Computed values

α-cristobalite SiO2(101) with a single-silanol density of 4.9 nm⁻², band of the Si-O stretch of O bonded to Hf and Si (mixed with the Hf-O stretch of O bonded to Hf and Si; one mode per cell) at the reacting site after the step O-HfCl3* + O → O-HfOCl2* + Cl (earlier: HfCl4 binds at O-H and loses Cl as HCl), supercell cross-section 1.6 nm² | DFT (PBEsol) (remark: the product may have lower forms) | mean bond distance of the stretching bonds: 1.631 Å